Calculated properties

| Compound | Space group | System | Method | Result |
|---|---|---|---|---|
| HfZr3O8 | P-4m2 | +0.8% biaxial strain in the (001) plane | PBE | volume 12 Å³/atom |
| Bi2TiWO8 | C2 | +2.4% uniaxial strain along [010] | PBE | lattice constant a 7.147 Å; lattice constant b 11.73 Å; lattice constant c 5.051 Å; density 7.957 g/cm³; mean distance to the nearest neighbour 1.943 Å; shortest distance from W to its first shell of neighbours 1.833 Å |
| lithium nitride hydride (Li4NH) | I41/a | - | PBE0@PBE | computed smallest direct gap 4.135 eV |
| Cu3Co | P4/mmm | - | LDA (VWN) | net magnetic moment 0.4 μB/atom |